Simulation summary

SnTiS4, 2D sheet, strained +1.2% along both in-plane axes
functional: PET-MAD-S 1.6 (machine-learned potential)
energy relative to the unstrained structure: 2.964 meV per atom
mean normal membrane stress (tension positive): 1.056 N/m

ordered Mg0.625Cd0.375S in P222, +1% axial strain along [100] at fixed cross-section
functional: DFT-PBEsol
energy relative to the unstrained structure: 0.403 meV per atom
σ (uniaxial, tension positive): 0.710 GPa

spinel MoNa2O4, under biaxial strain of +1% in the (001) plane
functional: DFT-PBEsol
energy relative to the unstrained structure: 0.852 meV per atom
mean in-plane stress (negative in compression): 1.061 GPa

Mo2S3Te, sheet, +3% biaxial strain in its plane
functional: SevenNet-0 (machine-learned potential)
energy relative to the unstrained structure: 21.76 meV per atom
mean normal membrane stress (tension positive): 3.548 N/m

AlGa3P3Sb in P3m1, biaxially strained by +3% in the (10-10) plane, cell otherwise fixed
functional: PET-OMAD-S+D3(BJ) (machine-learned potential)
energy relative to the unstrained structure: 20.03 meV per atom
mean in-plane stress (negative in compression): 4.668 GPa

NbOI2 in C2, -3% axial strain along [001] at fixed cross-section
functional: DFT (LDA)
remark: doubtful
energy relative to the unstrained structure: 8.025 meV per atom
σ (uniaxial, tension positive): -3.436 GPa

BiS2 in C2/m, +1.6% axial strain along [100] at fixed cross-section
functional: MACE-MPA-0+D3(BJ) (machine-learned potential)
energy relative to the unstrained structure: 1.778 meV per atom
σ (uniaxial, tension positive): 1.513 GPa

Sn4PbSe5 in I4/mmm, ε_[100] = +1.5%, uniaxial
functional: DFT-PBEsol
energy relative to the unstrained structure: 1.042 meV per atom
σ (uniaxial, tension positive): 0.735 GPa

MoW6N7 in Cm, ε_[010] = +0.5%, uniaxial
functional: SevenNet-l3i5 (machine-learned potential)
energy relative to the unstrained structure: 0.241 meV per atom
σ (uniaxial, tension positive): 1.489 GPa

GeTi3O8 in R3m, under biaxial strain of +2.4% in the (0001) plane
functional: rigid-ion Morse (force field)
energy relative to the unstrained structure: 12.76 meV per atom
mean in-plane stress (negative in compression): 3.728 GPa

Ba2BiSbS6 in C2/m, +1.5% uniaxial strain along [100]
functional: SevenNet-0 (machine-learned potential)
energy relative to the unstrained structure: 0.741 meV per atom
σ (uniaxial, tension positive): 0.581 GPa

C54 TiSi2 in Fddd, under biaxial strain of +3.6% in the (001) plane
functional: MACE-MPA-0 (machine-learned potential)
energy relative to the unstrained structure: 30.30 meV per atom
mean in-plane stress (negative in compression): 9.444 GPa

TaSc3O7 in C2221, biaxially strained by +2% in the (001) plane, cell otherwise fixed
functional: MACE-MPA-0 (machine-learned potential)
energy relative to the unstrained structure: 9.156 meV per atom
mean in-plane stress (negative in compression): 5.784 GPa

Ga2Al2GeO8 in C2/m, -0.5% uniaxial strain along [010]
functional: PET-MAD-S 1.6 (machine-learned potential)
energy relative to the unstrained structure: 0.235 meV per atom
σ (uniaxial, tension positive): -1.581 GPa

ordered TaAs0.5P0.5 in Imm2, ε_[010] = +1%, uniaxial
functional: MACE-MPA-0 (machine-learned potential)
energy relative to the unstrained structure: 1.389 meV per atom
σ (uniaxial, tension positive): 2.687 GPa

ScBN2 in Cm, under biaxial strain of +0.8% in the (100) plane
functional: MACE-MPA-0 (machine-learned potential)
energy relative to the unstrained structure: 2.692 meV per atom
mean in-plane stress (negative in compression): 3.233 GPa